tetragonal CrPt5 (space group P4/mmm), biaxial ε_∥ = +1%, (001) plane by WC → calculated E_gap 0.0 eV
Sr4RhAg3 (space group R-3m), on the lattice of Ca4RhAg3 by LDA → electronic density of states near the Fermi level (within about 0.2 eV) 0.508 states/eV per atom
orthorhombic TiRuNi3Al3 (space group Amm2) by SevenNet-l3i5 (machine-learned potential) (remark: without LO-TO splitting) → ω_max(Γ) 360 1/cm
CsBrF6 (space group R-3m), -3% uniaxial strain along [0001] by r²SCAN → elastic strain energy 1.379 meV/atom, uniaxial tensile stress (negative in compression) -0.582 GPa
tetragonal Cu2CoAl4 (space group P4/mmm) by GGA-PBEsol → second-order elastic constant C33 205.9 GPa, second-order elastic constant C44 89.95 GPa, Poisson's ratio ν_H in the Hill approximation 0.276, speed of sound (longitudinal, polycrystalline) 6.591 km/s, polycrystalline shear wave velocity 3.664 km/s, Debye temperature from elastic constants 509.8 K
tetragonal Cs2CuAuCl6 (space group I4/mmm) by GAM → Debye temperature from elastic constants 136.1 K
monoclinic Cr3W6Ta2 (space group C2/m) by HSE06 → electronic density of states near the Fermi level (within about 0.4 eV) 0.394 states/eV per atom
orthorhombic Co2PtCu4 (space group Imm2), lattice fixed to that of Co2PtNi4 by GGA-PBEsol → net magnetization 0.5 μ_B/atom